Calculated properties

MS1 gives RbCa4P2As in P4/mmm a reciprocal of the direction-averaged inverse hole effective mass of 0.675 m₀.

SCAN predicts that Rb$_2$Li$_2$PbO$_4$ in No. 12 has a reciprocal of the direction-averaged inverse hole effective mass of 2.211 m₀.

DFT (PBEsol) predicts that K$_2$Ba$_2$BiSb in No. 115 (SL with (m, n) = (1, 1)) (remark: doubtful) has a reciprocal of the direction-averaged inverse hole effective mass of 1.092 m₀.

DFT (LDA) predicts that PbGe$_2$SeTe$_2$ in No. 156 (remark: doubtful) has a reciprocal of the direction-averaged inverse hole effective mass of 0.096 m₀.

r²SCAN+D3(BJ) gives Al$_4$PAsSb$_2$ in No. 82 a reciprocal of the direction-averaged inverse hole effective mass of 0.301 m₀.

DFT (PBEsol) gives LiCu$_2$VS$_3$Se in No. 8 (remark: doubtful) a reciprocal of the direction-averaged inverse hole effective mass of 0.781 m₀.

r²SCAN+D3(BJ)-ATM gives KScTeSe in No. 1 a reciprocal of the direction-averaged inverse hole effective mass of 0.390 m₀.

MS0 predicts that InAl$_3$AsSb$_3$ in No. 160 has a reciprocal of the direction-averaged inverse hole effective mass of 0.168 m₀.

vdW-DF-C09 predicts that Pb5ZnSe2Te4 in P3m1 has a reciprocal of the direction-averaged inverse hole effective mass of 0.590 m₀.

DFT (r2SCAN) gives NaLiNb$_2$O$_4$ in No. 164 (SL with (m, n) = (1, 1)) a reciprocal of the direction-averaged inverse hole effective mass of 0.666 m₀.

DFT (r2SCAN) predicts that Ba$_3$Sr$_3$O$_2$S$_4$ in No. 8 has a reciprocal of the direction-averaged inverse hole effective mass of 0.764 m₀, a Γ-point frequency of the computational cell's topmost phonon branch of 327.4 cm-1 and a mixing enthalpy with respect to P-3m1 Ba$_3$OS$_2$ and P-3m1 Sr$_3$OS$_2$ of 20.38 meV atom⁻¹.

DFT (r2SCAN) gives FrYTe$_2$ in No. 194 a reciprocal of the direction-averaged inverse hole effective mass of 0.467 m₀.

DFT (r2SCAN) predicts that CsYTe$_2$ in No. 160 has a reciprocal of the direction-averaged inverse hole effective mass of 0.441 m₀.

DFT (r2SCAN) gives CsCd$_4$P$_3$ in No. 123 a reciprocal of the direction-averaged inverse hole effective mass of 0.315 m₀.

vdW-DF3-opt1 gives Ag$_2$In$_2$GeO$_6$ in No. 12 a reciprocal of the direction-averaged inverse hole effective mass of 1.699 m₀.

mBJ gives lithium metathiogermanate in No. 44 a reciprocal of the direction-averaged inverse hole effective mass of 1.287 m₀.

DFT (r2SCAN) predicts that LuGe$_2$NbO$_8$ in No. 82 (remark: doubtful) has a reciprocal of the direction-averaged inverse hole effective mass of 1.601 m₀.

DFT (LDA) predicts that BiSeI in C2/m has a reciprocal of the direction-averaged inverse hole effective mass of 0.724 m₀.

r²SCAN+rVV10 gives Ag$_2$WSe$_4$ in No. 121 a reciprocal of the direction-averaged inverse hole effective mass of 0.689 m₀.

DFT (r2SCAN) gives HgZn3S2Se2 in Pm a reciprocal of the direction-averaged inverse hole effective mass of 0.330 m₀.

DFT (PBEsol) gives Na$_4$PdPtSe$_4$ in No. 8 a reciprocal of the direction-averaged inverse hole effective mass of 1.053 m₀, a Voigt–Reuss–Hill shear modulus of 13.71 GPa, an E$_{Hill}$ of 36.37 GPa, a Γ-point frequency of the computational cell's topmost phonon branch of 239.3 cm-1, a mixing enthalpy with respect to Cmc21 Na$_2$PtSe$_2$ and Cmc21 Na$_2$PdSe$_2$ of 0.027 meV atom⁻¹ and a polycrystalline Poisson's ratio ν (Hill average) of 0.326.

DFT (r2SCAN) predicts that K2AlTlTe4 in I-42m has a reciprocal of the direction-averaged inverse hole effective mass of 0.684 m₀, a Γ-point frequency of the computational cell's topmost phonon branch of 294.2 cm-1 and a mixing enthalpy with respect to I4/mcm KTlTe$_2$ and I4/mcm KAlTe$_2$ of 6.721 meV atom⁻¹.

DFT (PBEsol) predicts that ScGa$_2$AlO$_6$ in No. 12 has a reciprocal of the direction-averaged inverse hole effective mass of 1.079 m₀.

DFT (PBEsol) gives Sr$_2$CuAgF$_8$ in No. 69 (remark: doubtful) a reciprocal of the direction-averaged inverse hole effective mass of 2.337 m₀.

hybrid DFT (HSE06) gives CsAgLi$_2$Sn$_2$S$_4$ in No. 8 (remark: doubtful) a reciprocal of the direction-averaged inverse hole effective mass of 1.400 m₀.

DFT (r2SCAN) predicts that Cd$_2$Zn$_5$Te$_7$ in No. 160 has a reciprocal of the direction-averaged inverse hole effective mass of 0.261 m₀.

HISS gives CuAuZnGeS$_4$ in No. 82 a reciprocal of the direction-averaged inverse hole effective mass of 0.468 m₀.

DFT (r2SCAN) gives YScIn$_2$N$_4$ in No. 99 (remark: doubtful) a reciprocal of the direction-averaged inverse hole effective mass of 0.752 m₀.

r²SCAN+D3(BJ)-ATM predicts that Na2YBiO4 in P2/m has a reciprocal of the direction-averaged inverse hole effective mass of 1.046 m₀.

DFT (PBEsol) gives Li$_2$Na$_2$ZrS$_3$Se in No. 1 (remark: doubtful: it relaxed to a cell whose proportions differ from the given one's by over 8%) a reciprocal of the direction-averaged inverse hole effective mass of 2.003 m₀, a Voigt–Reuss–Hill shear modulus of 7.01 GPa, an E$_{Hill}$ of 17.35 GPa, a polycrystalline Poisson's ratio ν (Hill average) of 0.238 and a longitudinal wave speed c$_L$ in a polycrystal of 2.932 km s⁻¹.

N12 predicts that BeOsGe in No. 107 has a reciprocal of the direction-averaged inverse hole effective mass of 0.260 m₀, a Voigt–Reuss–Hill shear modulus of 173.5 GPa, an E$_{Hill}$ of 417.1 GPa, an elastic tensor component C$_{11}$ of 437.5 GPa and an elastic tensor component C$_{12}$ of 129.8 GPa.

DFT (r2SCAN) gives Na$_2$TeBr$_4$I$_2$ in No. 12 a reciprocal of the direction-averaged inverse hole effective mass of 3.431 m₀.